Calculated properties

LaCu2HgSi (space group I4mm), using the LaZn2HgSi cell parameters
functional: PET-OMat-S (machine-learned potential)
lowest optical phonon at the zone centre (negative if imaginary): 45.97 cm⁻¹